Compound & Symmetry & System & Functional & Remark & Result \\
\hline
α-Al2O3 & R-3c & interstitial Co, charge +1, 2 unpaired electrons, no free-carrier scattering, averaged over directions & HSE06 (partly with r2SCAN force constants) + T-matrix and Boltzmann transport & the same calculation in r2SCAN missed its lab check on dopants that give free carriers; the defect's scattering is probably a little low; leaves out scattering by the defect's spin or reorientation & lattice heat conductivity for 1 × 10¹⁷ defects per cubic centimetre at 300 K 37.3 W/m-K; phonon heat conductivity for 1 × 10¹⁸ defects per cubic centimetre at 300 K 37.2 W/m-K; k_L (300 K, defect conc. 1e19 cm⁻³) 36.0 W/m-K; lattice thermal conductivity (LTC) with 1 × 10^20 defects/cm^3 at T = 300 K 28.9 W/m-K; k_L (300 K, defect conc. 1e21 cm⁻³) 15.3 W/m-K \\
amorphous oxide with a metal composition of In:Ga:Zn = 3:2:1 & - & O atom (bonded to 2 In and 1 Ga; to 2 In and 2 Ga without the defect; 3.47 Å from the defect) at an O vacancy (charge +2; the missing O was bonded to 1 In, 2 Ga and 1 Zn; nearest metals In at 2.3 Å, Zn at 2.4 Å, Ga at 2.6 Å, Ga at 2.7 Å and Ga at 3.1 Å) & r2SCAN & not checked against measurements; a learned potential made the glass; without the cell's charged background, about 0.2 eV higher per unit of positive charge; with the core hole its sign may differ & initial-state O 1s binding energy relative to the average for oxygen in the defect-free film 0.10 eV; ΔE_B(O 1s, initial state) with respect to the same site in the defect-free cell -0.28 eV \\
ruthenium oxide & P42/mnm, No. 136 & migration of the helium interstitial, highest saddle point along the three-dimensional migration path, He adjacent to 4 O and 3 Ru & r2SCAN & run without spin, though r2SCAN would give the crystal moments & net Bader charge of helium -0.05 e; He Bader volume 3.4 Å³ \\
adsorbate-free InAs(110) & - & reaction NH3(g) → NH2* + H* (dissociative adsorption; NH2 goes to the In atom and H to the As atom) at two bonded surface atoms (bare In and bare As), A = 1.57 nm² per surface cell & rev-vdW-DF2//r2SCAN+rVV10 & not checked against measurements & adsorption energy of the reactant before it reacts (negative values mean binding) -0.99 eV; E_rxn (product vs. separated reactants) 0.62 eV \\
the reaction Rh(CF3C(O)CC(CF3)O)* → Rh* + CF3C(O)CC(CF3)O* on Rh(100) & - & - & harmonic transition-state theory on optB88-vdW//rev-vdW-DF2 & the same calculation in rev-vdW-DF2 missed its lab check on barriers; a bond is so stretched that an adsorbate may be little more than its pieces; a ligand is bound by another atom than usual & log10 k_fwd (s⁻¹) at 200 °C 5.4; log10 k_fwd (s⁻¹) at 300 °C 6.7; log10 k_fwd (s⁻¹) at 400 °C 7.6 \\
Al3Os2 & I4/mmm, No. 139 & O at a vacancy of Os near Os on Al's site, replacing one 2a Al atom & RPBE & not checked against measurements; it's magnetic in only some functionals & formation energy relative to that of interstitial O next to a vacancy of Al, vacancy on the 2an Al site -2.56 eV \\
interstitial H near the interface of nitrided SiO2 on Si0.75Ge0.25(110) strained to Si & - & 9.5 Å into the Si0.75Ge0.25 from interface 1, bonded to 2 Si at charge +1, bonded to 1 Si at charge -1, Fermi level at the VBM of Si0.75Ge0.25, against H2 molecules & HISS & one site in one model; not checked against measurements & defect formation energy in charge state +1 0.89 eV; defect formation energy in charge state 0 1.85 eV; defect formation energy in charge state -1 2.40 eV \\
amorphous oxide with a metal composition of In:Ga:Zn = 2:1:1 & - & O atom (bonded to 3 In and 1 Zn at 1.87 to 2.42 Å), pristine, quenched model 8 & HSE06 on r2SCAN geometries & such values missed their lab check; a learned potential made the glass & ¹⁷O quadrupole coupling constant (C_Q) 2.54 MHz \\
amorphous In-Ga-Zn oxide (In:Ga:Zn = 1:4:1) & - & O atom (neighbours Ga at 1.88 Å (which has 4 O), Ga at 1.96 Å (5 O), Ga at 2.02 Å (5 O); 2.61 Å from the defect) at an O vacancy (charge +2; the missing O was bonded to 1 In and 2 Ga; nearest metals In at 1.8 Å, Ga at 2.2 Å, Ga at 2.5 Å, In at 3.2 Å and Ga at 3.5 Å), 1 eV broadening, energy scale calibrated to ZnO's measured peak & r2SCAN with a full core hole & not checked against measurements; a learned potential made the glass; includes a lasting rearrangement of the glass & O K-edge absorption cross section at the 1st of 4 peaks 1.36 Mb; maximum cross-section σ_max of O K-edge absorption peak 2 of 4 0.87 Mb; oxygen K-edge X-ray absorption cross section at peak 3 of 4 0.71 Mb; absolute height of the 4th of 4 oxygen K-edge XAS peaks 0.55 Mb \\
monoclinic hafnium dioxide & - & barium-sulfur pair (BaHf–SO), charge -1, spin 1/2, on the O site with 3 Hf at a mean 2.08 Å, about C1 symmetry, nucleus: S with 2 O at 2.31 to 2.54 Å, 3 Hf at 2.45 to 2.71 Å and 1 Ba at 2.97 Å, part of the defect and with the most spin & HSE06 & this charge is never the stable one & C_Q(³³S) -30.1 MHz; η_Q 0.11; atomic spin population (Voronoi partitioning) 0.567 electrons; net s-electron spin within the atom's projector augmented-wave sphere 0.015 electrons; integrated p spin density inside the atomic PAW sphere 0.372 electrons; N_d↑ − N_d↓ in the atom's PAW sphere 0.004 electrons \\
zinc-blende GaAs & F-43m & Zn migration by the vacancy mechanism, path: the lowest for long-range travel, on Ga's site, paired with a vacancy of Ga, charge -4 & HSE06 & the pair may not be bound; a rival form or path lies close; the same calculation in r2SCAN missed its lab check & lowest principal value of the elastic dipole difference, saddle point minus orientation-averaged ground state (positive = expansive) -4.4 eV; middle eigenvalue of ΔP = P_saddle − ⟨P_ground state⟩, with ⟨ ⟩ the average over orientations (positive for lattice expansion) -0.2 eV; max. principal value of the migration dipole tensor, transition state minus orientational average of the ground state (> 0 for expansion) 4.6 eV \\
alpha-quartz silicon(IV) oxide & - & hafnium-nitrogen pair (HfSi–NO), charge +2, spin 1/2, about C1 symmetry, nucleus: Hf with 5 O at 1.87 to 2.47 Å and 1 N at 2.15 Å, part of the defect, 2.15 Å from the atom with the most spin & r2SCAN on HSE06 geometries & the isotropic part lacks core polarization & isotropic hyperfine coupling constant of ¹⁷⁷Hf -27.0 MHz; axial part (A∥ − A_iso)/2 of the ¹⁷⁷Hf hyperfine tensor 1.79 MHz \\
beta-gallia & - & molybdenum replacing gallium (MoGa), charge +1, spin 1, on the Ga site with 6 O at a mean 2.00 Å, about C1 symmetry, nucleus: Ga with 4 O at 1.82 to 1.87 Å, 3.36 Å from the atom with the most spin & DD-PBE0 on HSE06 geometries & - & nuclear quadrupole coupling constant (NQCC) of gallium-69 19.7 MHz; atomic spin population (Voronoi partitioning) 0.006 electrons \\
a-Ga-Zn-O (cation ratio Ga:Zn = 1:1) & - & O atom (neighbours Ga at 1.81 Å (which has 4 O), Ga at 1.92 Å (5 O), Zn at 1.94 Å (4 O)), defect-free, melt-quenched sample 3, broadened by 1 eV, energy scale aligned to the experimental peak of ZnO & LAK with a full core hole on r2SCAN geometries & such values missed their lab check; a learned potential made the glass & E_onset (O K-edge, σ = 0.25 Mb) 532.27 eV; O K-edge XAS centroid (528–548 eV) 538.73 eV; location of the 1st of 3 maxima in the O K-edge absorption cross-section 534.8 eV; O K-edge absorption peak energy (2nd of 3 peaks) 536.6 eV; O K-edge XANES peak position (peak 3 of 3) 539.0 eV \\
Ir atom inserted into amorphous GeSe2 & - & q = +2, average of the lowest-energy sites of the cells & r2SCAN & a learned potential made the glass; the guest binds to a flaw of the glass in some cells & Q_B(Ir) 0.01 e; total magnetization 1 μB \\
initially bare Ge(100), with buckled dimers (p(2×2)), then modified (added O: 1.6 per nm²) & - & recoil ejection of O from the surface, kick along the outward normal to the O atom, which has 2 O-Ge bonds to the surface and lies 0.10 Å below the highest atom, 1.28 nm² cell at 0 K, one trajectory after a recoil of 7.325 eV & r2SCAN molecular dynamics & - & ΔE_pot(t = 5.93 fs) 1.51 eV; ΔE_pot(t = 13.09 fs) 3.88 eV; ΔE_pot(t = 22.77 fs) 5.14 eV; ΔE_pot(t = 34.34 fs) 5.48 eV; ΔE_pot(t = 47.28 fs) 5.73 eV; ΔE_pot(t = 63.71 fs) 5.86 eV \\
B migration along the hcp Ru (11-22)[1-100] symmetric tilt GB & - & - & PBEsol & the same calculation in r2SCAN missed its lab check & energy change on segregation from the lowest-energy site in bulk Ru (negative if energetically favourable) -1.62 eV \\
hexagonal lanthanum(III) oxide & - & germanium-vacancy pair (GeLa–VO), charge -1, on the O site with 4 La at 2.37 to 2.45 Å, atom: O with 1 Ge at 2.08 Å and 5 La at 2.60 to 2.92 Å, 2.1 Å from the defect & HSE06 ΔSCF on r2SCAN geometries & such values missed their lab check & oxygen 1s core-electron binding energy minus its value at the same site in the defect-free lattice 0.44 eV; O 1s core-level shift with respect to the site-averaged pristine bulk value 0.17 eV \\
first transition state in the aqueous oxidation of the Ge-H bond of Ge(SiH3)(OH)2-H (a cluster model of SiGe) by H2O2 & - & 3 further explicit waters, etchant at 1 mol/L, multistep oxidation; at this point: Ge-O forms and 2 H transfers & ωB97M-V/SMD//B3LYP-D4 & - & Wiberg index of the scissile Ge–H bond to the leaving group 0.90; charge of the central Ge in Knizia's intrinsic atomic orbital scheme 0.97 e; q_IAO(leaving H) -0.12 e; bond order (Wiberg) of the nascent Ge–O bond 0.36 \\
a-In-Zn-O (cation ratio In:Zn = 1:2) & - & O atom (bonded to 2 In and 2 Zn; 3.35 Å from the defect) at an O vacancy holding one H (charge -1; as H on metal; the missing O was bonded to 3 In and 2 Zn; nearest metals In at 1.8 Å, Zn at 2.1 Å, In at 2.3 Å, In at 2.8 Å and Zn at 2.9 Å) & HSE06 on r2SCAN geometries & such values missed their lab check; a learned potential made the glass; it may ionize in a larger cell; metals trap two of the electrons, and in HSE06 such forms are almost never as stable as charge +1; the sign means little, as η is near 1 & ¹⁷O quadrupole coupling constant (C_Q) -1.39 MHz \\
the aqueous cleavage of the Si-Ge bond of Si(GeH3)3-GeH3 (a cluster model of SiGe) by OH⁻ with N(CH3)4⁺ & - & 3 further explicit waters, etchant at 1 mol/L, its parts already together, associative path & PBE0-D3(BJ)/SMD//B3LYP-D4 & this method missed its lab check; the change with temperature is unreliable; ωB97M-V's barriers for Ge and SiGe are far above those from measured etch rates & log10 of the Eyring rate constant per bond (s⁻¹) at 80 °C and 1 M preassociated etchant 3.0 \\
adsorbed F2 on clean GaN(10-10) & - & coverage 1.01 per nm², reacted: split into 2 × F (on Ga), 1 F-F bond opened & HSE06-D3//r2SCAN+rVV10 & not checked against measurements & reactive adsorption energy E_ads vs. gas-phase adsorbate (more negative = stronger binding) -5.64 eV \\
a free-standing (100) film of 6 cation layers cut from polar orthorhombic (Pca21) HfO2 & - & polar axis c, 1×2 cell, bare, doped with 2 Sc for Hf and 1 O vacancy per 51 Å² cell, dopants in the second cation layer & r2SCAN+rVV10 & not checked against measurements & average bond-vector change from doping in cation layer 1, counting from the doped side 0.43 Å; average bond-vector change from doping in cation layer 2, counting from the doped side 0.36 Å; average bond-vector change from doping in cation layer 3, counting from the doped side 0.08 Å; average bond-vector change from doping in cation layer 4, counting from the doped side 0.02 Å; average bond-vector change from doping in cation layer 5, counting from the doped side 0.01 Å; average bond-vector change from doping in cation layer 6, counting from the doped side 0.01 Å \\
gas-phase formation of W(NH2)4Cl2 and HCl from W(NH2)3Cl3 and NH3 by protonolysis & - & - & PBE0-D3(BJ)//ωB97X-D3(BJ) & the same calculation in ωB97M-V missed its lab check on transition metals' reaction enthalpies & enthalpy change of the reaction at 298 K 55.1 kJ mol⁻¹ \\
atomic O coadsorbed with Cp on Ir(111) (Cp preadsorbed at 1.2 per nm²) & - & in-plane cell area 1.61 nm² & optB88-vdW//rev-vdW-DF2 & the same calculation in rev-vdW-DF2 missed its lab check on clean surfaces; the clean surface's cell may differ in width & coverage-induced change in adsorption energy from the clean surface (positive if weaker) 0.03 eV \\
bare NiSi(010), in the setting Pnma, whose b is the shortest axis & - & recoil ejection of Ni from the surface, 0 K, 1.13 nm² cell, Ni kicked outward along the normal, 3 Ni-Ni and 4 Ni-Si bonds to the surface, 0.03 Å below the topmost atom & r2SCAN molecular dynamics & not checked against measurements & estimated residual outward kinetic energy of Ni after escape, for a recoil energy of 7.637 eV 0.02 eV; estimated residual outward kinetic energy of Ni after escape, for a recoil energy of 8.638 eV 1.52 eV \\
4H-carborundum & - & pair made of phosphorus replacing silicon and vanadium replacing silicon, 4H polytype, charge +1, spin 1/2, on the quasi-cubic site of Si and the quasi-cubic site of Si, about C1 symmetry, nucleus: P with 4 C at 1.78 to 1.82 Å, part of the defect, 3.12 Å from the atom with the most spin & HSE06 & the isotropic part lacks core polarization & weakest principal phosphorus-31 hyperfine coupling 70.5 MHz; median-magnitude eigenvalue of A(³¹P) 71.3 MHz; largest-magnitude principal value of the ³¹P hyperfine tensor 86.6 MHz \\
InN (P63mc) with Sn on 6.25% of the In sites (2.0×10²¹ cm⁻³) & - & periodic array of neutral dopants, at the undoped r2SCAN lattice, no spin-orbit coupling & TASK on r2SCAN geometries & not checked against measurements & n/N_D 1 \\
Mo at the Rh/TiN coincidence phase boundary with (111) planes facing each other and N-terminated TiN & - & one solute per 1.00 nm² of interface, lattice-matched at 16:13 surface cells with a 13.9° twist, mismatch strain of -0.4% and -0.4% taken up by TiN & r2SCAN & not checked against measurements; an idealized interface, with no sites tried inside the TiN; the host has moments that may be an artifact & free-surface segregation energy of a solute from a substitutional site in bulk Rh to the Rh fracture surface (negative if bound) -0.30 eV \\
the reaction SiICH3* → SiCH3* + I* on Si-terminated HfSi(210) (axes b < c < a) & - & - & rev-vdW-DF2 & not checked against measurements & reaction energy for separately adsorbed reactants and products 0.18 eV \\
a-In-Ga-O (cation ratio In:Ga = 1:2) & - & O atom (bonded to 1 In and 2 Ga at 1.81 to 2.08 Å), pristine, quenched model 8 & HSE06 on r2SCAN geometries & such values missed their lab check; a learned potential made the glass & ¹⁷O quadrupole coupling constant (C_Q) 4.97 MHz \\
hydroxylated MgO(111), with 13.1 bridging OH per nm² & - & band of the bend of OH bonded to three Mg (the 2nd highest in wavenumber of 4 such; one mode per cell) at the reacting site after the step O-H* + Hf(NMe2)4 → O-Hf(NMe2)3* + HNMe2, 0.9 nm² cell & PBEsol & not checked against measurements; the product may have lower forms; rough, from few k-points & sum of the two in-plane components of the infrared intensity per cell 77 km/mol \\